Simulation summary

PET-OMat-S (machine-learned potential) run on (11-20)-oriented trigonal AlScN2 surface [P3m1], 5.0 Å thick layer finished: γ_surf = 1.53 J m⁻²